First-principles data

formula & symmetry & method & result \\
\hline
Ta2Fe5SiB2 & P4/mbm & r²SCAN & EFG V_zz (B) -0.09 ×10²¹ V/m²; (V_xx − V_yy)/V_zz at the B site 0.25; magnitude of the B quadrupole coupling constant 0.091 MHz; highest nuclear quadrupole resonance frequency of boron 0.046 MHz \\
Ti2PdSi2 & C2/m & r²SCAN & EFG V_zz (Pd) -3.46 ×10²¹ V/m²; (V_xx − V_yy)/V_zz at the Pd site 0.27; magnitude of the Pd quadrupole coupling constant 55.2 MHz; highest nuclear quadrupole resonance frequency of palladium 16.3 MHz \\